Calculated properties

Q: What does r2SCAN meta-GGA give for oxygen interstitial in low-density a-InGaZnO4 with a density of 4.75 g cm⁻³ (remark: a learned potential made the glass; not checked against measurements, and a related check on crystals missed)?
A: The SD of the (0/-2) CTL over sites is 0.16 eV and the standard deviation σ of the site-resolved (0/-2) charge-state transition levels referenced to the valence-band maximum is 0.24 eV.